Computed values

| Compound | Functional | Remark | Result |
|---|---|---|---|
| Al(CH3CH(CH2)CH3)2Cl adsorbed on Al/Rh-terminated RhAl(110) | rev-vdW-DF2 | an adsorbate has partly split | closest Al(ads)–Rh(surf) contact 2.51 Å; minimum Al(ads)-Al(surf) bond distance 3.10 Å; closest Cl(ads)–Al(surf) contact 2.46 Å; closest Cl(ads)–Rh(surf) contact 2.59 Å; max. Al-C bond length (adsorbate) 2.01 Å; longest intra-adsorbate C-C bond length 1.53 Å |
| AlCl3 adsorbate on Rh(111) | rev-vdW-DF2 | some starts fell apart, so it may be short-lived | closest Al(ads)–Rh(surf) contact 2.44 Å; closest Cl(ads)–Rh(surf) contact 2.45 Å; max. Al-Cl bond length (adsorbate) 2.26 Å |